Simulation summary

[DFT (r2SCAN)] Sr3ScIn4 in P4/mmm: formation energy = -0.52 eV per atom
[DFT (r2SCAN)] CaNiSn3 in Cmmm: minimum nickel–tin bond distance d_min = 2.47 Å, minimum calcium–tin bond distance d_min = 3.34 Å
[DFT (r2SCAN)] Cu2RuGa in P4/mmm: Re(ε) at 633 nm = -0.35, imaginary dielectric function ε2(633 nm) = 24
[DFT (r2SCAN)] La4VOSe6 in P6_3mc: Vzz at the V nucleus = -0.45 ×10²¹ V/m², V-site field-gradient asymmetry parameter = 0.08, abs(CQ) for V = 0.566 MHz, highest nuclear quadrupole resonance frequency of vanadium = 0.121 MHz, Vzz at the O nucleus = 0.70 ×10²¹ V/m², O-site field-gradient asymmetry parameter = 0.05